Calculated properties

Crystal & System & Theory & Remark & Result \\
\hline
a-InGaZnO$_{4}$ & Ga atom (with a share of the trapped electrons; neighbours O at 1.87, 1.89 and 1.90 Å; nearest metal Zn at 2.63 Å; 1.89 Å from the defect) at an O vacancy holding one H (charge -1; as H on metal; the missing O was bonded to 1 Ga and 3 Zn; nearest metals Zn at 1.6 Å, Zn at 1.8 Å, Ga at 1.9 Å, Zn at 2.0 Å and In at 3.4 Å) & HSE06 on r2SCAN geometries & such values missed their lab check; a learned potential made the glass; metals trap two of the electrons, and in HSE06 such forms are almost never as stable as charge +1 & quadrupole coupling C_Q of ⁷¹Ga -12.0 MHz; field-gradient asymmetry η 0.40 \\
BaTiO$_{3}$ perovskite (1 In replacing Ti, 1 H interstitial, 8-f.u. cell) & lowest-energy configuration found, zero stress, space group P1, pseudocubic axes with a ≤ b ≤ c & PBEsol on r2SCAN+rVV10 geometries & not checked against measurements & mean Born effective charge of Ba along a 2.79 e; mean Born effective charge of Ba along b 2.82 e; mean Born effective charge of Ba along c 2.79 e; mean Born effective charge of Ti along a 6.08 e; mean Born effective charge of Ti along b 5.70 e; mean Born effective charge of Ti along c 5.43 e \\
isolated Au adatom on Mo(110) under 1.5% biaxial compressive strain & - & r2SCAN+rVV10 & this method missed its lab check on metal adatoms & adsorption energy from the free atom (negative if bound) -4.139 eV \\
polar orthorhombic HfO$_{2}$ (space group Pca2_1) with 12.5% of the cations replaced by Y and 6.25% by W & stress-free, one Hf$_{26}$Y$_{4}$W$_{2}$O$_{64}$ SQS, monodomain, 1 = long axis, 3 = polarization direction with fluorite as the nonpolar reference & LDA & not checked against measurements & piezoelectric constant e33 -1.67 C/m²; piezoelectric constant e31 -1.61 C/m²; piezoelectric constant e32 -1.49 C/m²; piezoelectric constant e15 -0.19 C/m²; piezoelectric constant e24 0.69 C/m² \\